Simulation summary

We ran HSEsol on CsHgScTeSe2 (Cmcm, no. 63) and found that its net moment is 0.0 μB/atom. Experiment gives BiFeO3 (perovskite) a saturation moment per atom of 0.01 μB (in a saturating field, 5 K, weak ferromagnetism of canted antiferromagnet, epitaxial film, SQUID magnetometry). When rhombohedral BiFeO3 is calculated with r2SCAN+U, the net moment is 0.0 μB/atom.